DFT results

r2SCAN+rVV10 shifted to the HSE06 gap gives C18H13Br [P-1] a refractive index n (λ → ∞) of 1.85, an electronic dielectric constant of 3.42, an index of refraction at 589 nm of 1.91, an optical anisotropy Δn in the long-wavelength limit of 0.300, a birefringence at a wavelength of 589 nm of 0.345 and an Abbe number (ν_d) of 18. r2SCAN+rVV10 gives Sr2Ca3Sb4 [P21/c] a hole effective mass at 18° from the a axis of 0.36 m0, a m_h* (18° from c*) of 1.2 m0 and a m_h* (∥ b) of 1.3 m0.